compound  space group  method  enthalpy of formation [eV atom⁻¹]
Ba$_{2}$Au$_{2}$Sn intermetallic  C2/c, no. 15  r2SCAN meta-GGA  -0.79
MgZrPtAg intermetallic  F$\bar{4}$3m, no. 216  r2SCAN meta-GGA  -0.61
Cd(HF2)2  Fddd  r2SCAN meta-GGA  -2.02
Mg14AgIn  P4/mmm  r2SCAN meta-GGA  -0.03
thallium cadmium neptunium oxide (Tl$_{2}$CdNp$_{3}$O$_{12}$)  C2/m, no. 12  r2SCAN+U  -2.18
CrMnPd$_{4}$Ga$_{2}$ intermetallic  P4/mmm, no. 123  r2SCAN meta-GGA  -0.52
potassium copper cobalt fluoride (K$_{3}$Cu$_{2}$CoF$_{9}$)  P4/mmm, no. 123  r2SCAN+U  -2.48
TiNi4Pt  P6/mmm  r2SCAN meta-GGA  -0.34
CaNi5Ga7  Imm2  r2SCAN meta-GGA  -0.40
FePt3O8  P63mc  r2SCAN meta-GGA  -0.73
Cd$_{3}$IO$_{6}$  R$\bar{3}$, no. 148  r2SCAN meta-GGA  -0.92
Bi$_{2}$AlTe$_{2}$BrCl$_{4}$  C2/c, no. 15  r2SCAN+rVV10  -1.12
cesium nickel fluoride (Cs$_{2}$NiF$_{5}$)  P4/mmm, no. 123  r2SCAN+U  -2.57
sodium lithium mercury chloride (Na$_{2}$LiHgCl$_{5}$)  Cmc2$_{1}$, no. 36  r2SCAN+rVV10  -1.66
Sc$_{3}$Pd$_{5}$Zn intermetallic  P6$_{3}$/mcm, no. 193  r2SCAN meta-GGA  -0.83
potassium thallium nickel bromide (K$_{3}$Tl$_{3}$NiBr$_{8}$)  R$\bar{3}$m, no. 166  r2SCAN+U+rVV10  -1.25
zirconium gallium antimonide (Zr$_{5}$GaSb$_{2}$)  I4/mcm, no. 140  r2SCAN meta-GGA  -0.80
Mg$_{2}$Au$_{3}$Al$_{2}$ intermetallic  C2/m, no. 12  r2SCAN meta-GGA  -0.49
MnPaNSe$_{2}$  P4/nmm, no. 129  r2SCAN meta-GGA  -1.56
Y2ZnGa9  P4/mmm  r2SCAN meta-GGA  -0.30
Cs2UOCl5  I4mm  r2SCAN+U  -2.36
α-PbNi(SeO$_{3}$)$_{2}$  -  r2SCAN+U  -1.16
Y2BiO5  P21/c  r2SCAN meta-GGA  -2.77
thallium silver neptunium sulfide (TlAg$_{2}$Np$_{3}$S$_{8}$)  R3m, no. 160  r2SCAN+rVV10  -1.19